{"formula": "PuYK2O6", "sg": "Fm-3m, #225", "xc": "r2SCAN+U", "atomic volume [Å3/atom]": 15.3}
{"formula": "Ac2YRb3Te6", "sg": "C2/m, #12", "xc": "r2SCAN+rVV10", "atomic volume [Å3/atom]": 40.9}
{"formula": "ZrAt2Br", "sg": "Cmcm, #63", "xc": "r2SCAN+rVV10", "atomic volume [Å3/atom]": 37.7}
{"formula": "Co2RbAs2", "sg": "I4/mmm, #139", "xc": "r²SCAN", "atomic volume [Å3/atom]": 20.2}
{"formula": "TiNp2Tl3S6", "sg": "C2/m, #12", "xc": "r²SCAN", "atomic volume [Å3/atom]": 25.6}
{"formula": "Ca3Zn8In", "sg": "R3m", "xc": "r²SCAN", "atomic volume [Å3/atom]": 19.0}
{"formula": "Hf3Ni7P4", "sg": "C2/m", "xc": "r²SCAN", "atomic volume [Å3/atom]": 12.6}
{"formula": "Zn3Pd12Mo", "sg": "P4/mmm, #123", "xc": "r²SCAN", "atomic volume [Å3/atom]": 14.6}